First-principles data

Zr₄CO₃ (Pm-3m, cubic)
functional: PBEsol
remark: doubtful: the cell and its end members may not have kept one structure
energy of mixing from ZrC and ZrO in the Fm-3m structure: -89.51 meV/atom